Computed values

When a C atom (bonded to 2 H, C and Si) of intact adsorbed Si(nPr)(OMe)3 on SiO2 (amorphous, dried, strained and exposed Si, free OH: 1.4/nm²) (coverage 0.69 per nm²) is calculated with r2SCAN ΔSCF on r2SCAN+rVV10 geometries (remark: not checked against measurements; one small patch, and a learned potential made the glass; the surface is metastable, as it has a lower form), the core-level C 1s binding-energy shift (relative to C bonded to 2 H, C and Si in gaseous Si(nPr)(OMe)3) is 0.92 eV, the initial-state part of the C 1s shift (relative to C bonded to 2 H, C and Si in gaseous Si(nPr)(OMe)3) is 1.58 eV and the final-state (screening) part of the C 1s shift (relative to C bonded to 2 H, C and Si in gaseous Si(nPr)(OMe)3) is -0.66 eV.